First-principles data

the reaction MoH2Cp2* → MoH2(Cp)* + (Cp)* on Mo(110) precovered with 1.1 (Cp) per nm², 1.75 nm² cell / RPBE//rev-vdW-DF2 (remark: it may split as it lands; the barrier may be far too high, as the path may not begin at the reactant's lowest pose) / transition-state energy relative to the adsorbed reactant 0.29 eV
cyclo[CCHCHCHCHCH]* -> CHCHCHCHCCH* on N/Ti-terminated TiN(100) / r2SCAN+rVV10//rev-vdW-DF2 (remark: the same calculation in rev-vdW-DF2 missed its lab check) / transition-state energy relative to the adsorbed reactant 2.76 eV
reaction Cu(dmap)* → Cu(CH3N(CH3)CH2CH(CH2)O)* + H* on Al-terminated θ-CuAl2(001), dmap: 1-dimethylamino-2-propoxide / r2SCAN+rVV10//rev-vdW-DF2 (remark: the same calculation in rev-vdW-DF2 missed its lab check) / transition-state energy relative to the adsorbed reactant 1.64 eV
bond scission of adsorbed HCOOH that gives HCOO* and H* on rhodium (111) / rev-vdW-DF2 (remark: this method missed its lab check) / transition-state energy relative to the adsorbed reactant 0.40 eV / transition-state energy referenced to the vapour-phase reactant -0.34 eV
bond scission of adsorbed CH2CHCHCH2 that gives CH2CHCHCH* and H* on ruthenium (10-11) / RPBE//rev-vdW-DF2 / transition-state energy relative to the adsorbed reactant 0.35 eV / transition-state energy referenced to the vapour-phase reactant -0.93 eV
dissociation of adsorbed CH4 into adsorbed CH3 and H on the Co/Si-terminated CoSi2(110) surface / rev-vdW-DF2 (remark: this method missed its lab check) / transition-state energy relative to the adsorbed reactant 0.96 eV / transition-state energy referenced to the vapour-phase reactant 0.82 eV
reaction PF2* → PF* + F* on Ru/Si-terminated CsCl-type RuSi(110) / RPBE//rev-vdW-DF2 / transition-state energy relative to the adsorbed reactant 0.86 eV
dissociation of adsorbed CH3C(C)CH2 into adsorbed CH3C(C)CH and H on the Al/Co-terminated CoAl(110) surface / optB88-vdW//rev-vdW-DF2 (remark: the same calculation in rev-vdW-DF2 missed its lab check) / transition-state energy relative to the adsorbed reactant 0.83 eV